DFT results

SiCl2* dissociation into SiCl* and Cl* on Si-terminated Mo3Si(110) with 8.9 preadsorbed C atoms per nm², 1.35 nm² cell by harmonic transition-state theory on rev-vdW-DF2 (remark: this method missed its lab check on clean surfaces' barriers; the surface itself rearranges; the layer rearranges into a higher form than its reference, and a lower one may exist; the saddle has no imaginary mode on a rigid slab; may include a further rebuilding of the surface) → common logarithm of the rate constant of the back reaction in s⁻¹ per site, at 300 °C and unit coverages 6.9
the reaction N2H4* + F* → NH2NH* + HF* on Ru(0001) precovered with 11.8 F per nm², 1.02 nm² cell by harmonic transition-state theory on r2SCAN+rVV10//rev-vdW-DF2 (remark: the same calculation in rev-vdW-DF2 missed its lab check on clean surfaces' barriers; an adsorbed state may be short-lived) → common logarithm of the rate constant of the back reaction in s⁻¹ per site, at 300 °C and unit coverages 2.1
SiH4* + Cl* → SiH3* + HCl* step on the (111) surface of NiSi, Ni/Si-terminated and precovered with 6.9 Cl per nm², 1.16 nm² cell by harmonic transition-state theory on optB88-vdW//rev-vdW-DF2 (remark: the same calculation in rev-vdW-DF2 missed its lab check on clean surfaces' barriers; the surface itself rearranges; DFT didn't follow the whole path) → common logarithm of the rate constant of the back reaction in s⁻¹ per site, at 300 °C and unit coverages 0.0
reaction Zr(C2H5)CpCl2* → Zr(C2H4)CpCl2* + H* on Al-terminated D023-ZrAl3(110) by harmonic transition-state theory on rev-vdW-DF2 (remark: this method missed its lab check on barriers; the barrier may be too low, as DFT didn't follow the whole path; the barrier may be far too high, as the path may not begin at the reactant's lowest pose) → common logarithm of the rate constant of the back reaction in s⁻¹ per site, at 300 °C and unit coverages 4.6
the reaction NH3* → NH2* + H* on Al/Ni-terminated NiAl(110) precovered with 6.4 NH per nm², 0.94 nm² cell by harmonic transition-state theory on optB88-vdW//rev-vdW-DF2 (remark: the same calculation in rev-vdW-DF2 missed its lab check on clean surfaces' barriers) → common logarithm of the rate constant of the back reaction in s⁻¹ per site, at 300 °C and unit coverages 4.2, log10(reaction probability per collision from the gas) at 300 °C, site blocking by the layer ignored -4.7
dissociation step *COH → *OH + *C on the (0001) facet of Ti5Si3 terminated by both Si and Ti by harmonic transition-state theory on optB88-vdW//rev-vdW-DF2 (remark: the same calculation in rev-vdW-DF2 missed its lab check on barriers; the program warned about an electronic state; an adsorbed atom has sunk below the surface) → common logarithm of the rate constant of the back reaction in s⁻¹ per site, at 300 °C and unit coverages -31.3
reaction Al(Me-amd)I2* → AlI2* + Me-amd* on Al-terminated Ni2Al3(10-11), Me-amd: N,N'-dimethylacetamidinate by harmonic transition-state theory on RPBE//rev-vdW-DF2 (remark: only an estimate, as no saddle converged) → common logarithm of the rate constant of the back reaction in s⁻¹ per site, at 300 °C and unit coverages -5.6, log10 of the reactive sticking coefficient at 300 °C -11.7
decomposition of adsorbed SiI2OH to adsorbed SiIOH and adsorbed I on the silicon-terminated (10-11) face of hexagonal MoSi2 by harmonic transition-state theory on optB88-vdW//rev-vdW-DF2 (remark: the same calculation in rev-vdW-DF2 missed its lab check on barriers; the surface itself rearranges; the barrier may be too low, as DFT didn't follow the whole path) → common logarithm of the rate constant of the back reaction in s⁻¹ per site, at 300 °C and unit coverages 7.1
the reaction Al(N(CH3)2)2* + Ti(CH3)Cl3* → Al(N(CH3)2)2Cl* + Ti(CH3)Cl2* on Al-terminated Al3Ti(110) by harmonic transition-state theory on r2SCAN+rVV10//rev-vdW-DF2 (remark: the same calculation in rev-vdW-DF2 missed its lab check on barriers; may include the slab's own magnetism) → common logarithm of the rate constant of the back reaction in s⁻¹ per site, at 300 °C and unit coverages 5.8
the reaction Rh(cyclo[CH2CH2CHCHCH2CHCHCH])(EtCp)* → Rh(EtCp)* + cyclo[CH2CH2CHCHCH2CHCHCH]* on Rh(100) by harmonic transition-state theory on RPBE//rev-vdW-DF2 (remark: close to its periodic image, so may depend on the cell's size; the barrier may be far too high, as the path may not begin at the reactant's lowest pose; the path may not begin at the reactant's pose; DFT didn't follow the whole path; the saddle is mainly another motion than the bond's breaking) → common logarithm of the rate constant of the back reaction in s⁻¹ per site, at 300 °C and unit coverages -6.2
elementary step *SiBr3N(CH3)2 → *SiBr2N(CH3)2 + *Br on the Si/Ti-terminated (131) facet of TiSi2 (C54 structure, a < b < c) by harmonic transition-state theory on RPBE//rev-vdW-DF2 (remark: a bond is so stretched that an adsorbate may be little more than its pieces; no saddle was found on the path) → common logarithm of the rate constant of the back reaction in s⁻¹ per site, at 300 °C and unit coverages -11.0
Ir(cyclo[C(CH2)CHCHCHCH])(chd)* → Ir(chd)* + cyclo[C(CH2)CHCHCHCH]* on Ir(100), chd: 1,3-cyclohexadiene by harmonic transition-state theory on r2SCAN+rVV10//rev-vdW-DF2 (remark: the same calculation in rev-vdW-DF2 missed its lab check on barriers; the barrier may be far too high, as the path may not begin at the reactant's lowest pose) → common logarithm of the rate constant of the back reaction in s⁻¹ per site, at 300 °C and unit coverages -0.2